Simulation summary

When neutral antisite Pb on the I sublattice (Pb_I) (next to 1 Mn and 2 Pb) in PbMn2I6 in C2/m (36-atom cell, chemical potentials of the pure elements) is calculated with r2SCAN+D3(BJ), the defect formation energy is 3.23 eV.

We ran MACE-MPA-0 (machine-learned potential) on neutral antisite Pb on the Ba sublattice (Pb_Ba) in Ba2PbB6O12 in R-3 (42-atom cell, chemical potentials of the pure elements) and found that its defect formation energy is 4.39 eV.